Computed values

formula & symmetry & functional & result \\
\hline
Y$_{6}$Ge$_{2}$AsTe$_{3}$ & #12 & r2SCAN+rVV10 & average partial charge on yttrium by Bader partitioning 1.74 e; average partial charge on germanium by Bader partitioning -2.13 e; average partial charge on arsenic by Bader partitioning -1.93 e; average partial charge on tellurium by Bader partitioning -1.42 e \\
CaAg$_{4}$ZnGa$_{2}$ & #166 & r²SCAN & average partial charge on calcium by Bader partitioning 1.41 e; average partial charge on silver by Bader partitioning -0.44 e; average partial charge on zinc by Bader partitioning 0.32 e; average partial charge on gallium by Bader partitioning 0.01 e \\
BaAgP$_{3}$O$_{9}$ & #19 & r²SCAN & average partial charge on silver by Bader partitioning 0.76 e; average partial charge on barium by Bader partitioning 1.73 e; average partial charge on phosphorus by Bader partitioning 3.85 e; average partial charge on oxygen by Bader partitioning -1.56 e \\
KCuCl$_{2}$F & #140 & r2SCAN+U & average partial charge on potassium by Bader partitioning 0.87 e; average partial charge on copper by Bader partitioning 1.21 e; average partial charge on chlorine by Bader partitioning -0.67 e; average partial charge on fluorine by Bader partitioning -0.74 e \\